{"compound": "Cd6S2SeTe3", "space_group": "P3m1", "method": "PET-OMat-S (machine-learned potential)", "Hill-averaged shear modulus G_H [GPa]": 14.03, "VRH-averaged elastic modulus E [GPa]": 37.70, "c11 [GPa]": 62.70, "c12 [GPa]": 29.58, "c13 [GPa]": 26.85, "c33 [GPa]": 69.77}
{"compound": "TiSi3C4", "space_group": "Amm2", "method": "DFT (PBEsol)", "Hill-averaged shear modulus G_H [GPa]": 113.7, "VRH-averaged elastic modulus E [GPa]": 287.4, "ν (Hill average)": 0.264, "longitudinal sound velocity v_l (polycrystalline) [km/s]": 10.20, "shear sound speed (polycrystalline) [km/s]": 5.777}
{"compound": "Nb4GaC2P", "space_group": "P-6m2", "method": "DFT (PBEsol)", "Hill-averaged shear modulus G_H [GPa]": 123.7, "VRH-averaged elastic modulus E [GPa]": 309.4, "c11 [GPa]": 347.6, "c12 [GPa]": 99.20, "c13 [GPa]": 166.2, "c33 [GPa]": 306.8}
{"compound": "SrPdAg4", "space_group": "P-6m2", "method": "PET-OMat-S (machine-learned potential)", "Hill-averaged shear modulus G_H [GPa]": 28.51, "VRH-averaged elastic modulus E [GPa]": 75.18, "c11 [GPa]": 100.7, "c12 [GPa]": 47.72, "c13 [GPa]": 49.50, "c33 [GPa]": 131.6}